First-principles data

Compound	Space group	System	Functional	IP [eV]
Li2CdGeS4	Pmn21, orthorhombic	(010) surface	r2SCAN+rVV10	6.28